First-principles data

Within HSE06, Cd5SSeTe3 in Cm is found to have a shortest bond length from Cd to its first coordination sphere of 2.567 Å and a d_max from Cd to its first coordination shell of 2.844 Å.

IBrCl2 in P-1 was studied in HISS+SOC, where its me* equals 0.61 m0.

AgPd2Zn in P4/mmm (started as Cmmm) was studied in HSE06, where its cell volume per atom equals 15.3 Å3/atom.

PtAlNi in P3m1 was studied in r2SCAN+rVV10 (remark: doubtful: it includes the strain energy of another functional's geometry), where its formation energy from the elements equals -0.38 eV/atom.

Ba2TiOS3 in Immm was studied in PBEsol, where its formation energy from the elements equals -2.18 eV/atom.

Within PET-OMat-S (machine-learned potential), FePt2Ni in I4/mmm is found to have a cell volume per atom of 13.2 Å3/atom.

Co3Ni2 in R-3m was studied in EAM (force field) (remark: without LO-TO splitting), where its ω_max(Γ) equals 302 cm^-1.

ThZrTiO6 in Cm (+1.6% uniaxial strain along [100]) was studied in HLE17, where its computed smallest valence-to-conduction band gap at the same k-point equals 3.462 eV.